Within r²SCAN+rVV10, the etch step (*Si)(*SiH)2SiH + Cl2(g) → (*Si)(*SiH)SiHCl + *SiHCl (Cl2 breaking the Si-Si chain bond) on (110)-oriented silicon in which every top surface atom carries one H atom (A_cell = 1.25 nm²) (remark: its k-points omit Γ, so the gap may be too wide) is found to have a computed band gap of the thin slab before the reaction step, including surface states of 2.07 eV and a computed post-step slab gap (thin slab, incl. surface states, free of gaseous products) of 2.04 eV. Within HSE06-D3(BJ)//r²SCAN+rVV10, the etch step (*Ge)2(*GeH)Ge• + FNO(g) → (*Ge)2(*GeH)GeF + NO(g) (the dangling bond taking F from FNO) on hydrogen-passivated Ge(100)-2×1 surface with one hydrogen atom on each dimer atom (A_cell = 1.28 nm²) (remark: its k-points omit Γ, so the gap may be too wide) is found to have a computed band gap of the thin slab before the reaction step, including surface states of 1.08 eV, an E_HOMO − E_vac of the slab before reaction of -5.12 eV, a vacuum-aligned LUMO level of the starting slab of -4.04 eV, a computed post-step slab gap (thin slab, incl. surface states, free of gaseous products) of 1.75 eV, a highest occupied eigenvalue of the reacted slab, referenced to the vacuum level, with no gas-phase products present of -5.41 eV and an E_LUMO of the reacted slab (E_vac = 0, any gas product removed) of -3.66 eV. The reaction O-SiH3* + MeOH → O-SiH2(OMe)* + H2 (co-reactant's ligand exchange; following O-H* + SiH3(NiPr2) → O-SiH3* + HNiPr2; the grafted Si is bonded to one O of the surface) on α-cristobalite SiO2(101) with 4.9 single silanols per nm² (1.63 nm² cell) was studied in r²SCAN+rVV10, where its computed thin-slab band gap including surface states before the reaction equals 6.59 eV, its computed thin-slab band gap including surface states at the transition state equals 5.30 eV and its computed E_LUMO − E_HOMO of the thin slab after the step (surface states counted, any volatile product removed) equals 6.28 eV. Within HSE06-D3(BJ)//r²SCAN+rVV10, the etch step (*N)2SiF2 + HF(g) + NH3(g) → (*N)SiF3 + *NH + NH3(g) (HF breaking the Si-N back bond, with NH3 as the proton's relay; once the site has reacted with 1 HF; the site also has a dative bond to *NH2) on β-phase Si3N4 (0001) surface functionalized with fluorine at 6.0 atoms/nm² and NH at 6.0 groups/nm² (A_cell = 1.50 nm²) (remark: one edge is a state of the slab's back; other bonds change too) is found to have a computed post-step slab gap (thin slab, incl. surface states, free of gaseous products) of 5.02 eV, a highest occupied eigenvalue of the reacted slab, referenced to the vacuum level, with no gas-phase products present of -7.11 eV and an E_LUMO of the reacted slab (E_vac = 0, any gas product removed) of -2.09 eV.